Simulation summary

DD-PBE0 on HSE06 geometries predicts that a defect pair of a Ta-for-Hf substitution and a La-for-Hf substitution in HfO2 (Pca21, No. 29) (charge -1, spin 1/2, about C1 symmetry, nucleus: Hf with 7 O at 2.04 to 2.23 Å, 3.5 Å from the atom with the most spin) (remark: hardly checked against measurements for such a metal; the electron may be partly the host's own; the isotropic part lacks core polarization) has an isotropic component of the ¹⁷⁷Hf hyperfine tensor of 15.3 MHz and a ¹⁷⁷Hf anisotropic hyperfine parameter b (A∥ = a + 2b) of -0.44 MHz.